Within DFT (PBEsol), a neutral vacant N site in Ti₂CN (space group No. 123) (under +1% of biaxial strain in the (001) plane, 32-atom cell) is found to have an average outward relaxation of the first-neighbor shell around the defect of 0.109 Å and a largest atomic shift in the host crystal of 0.109 Å.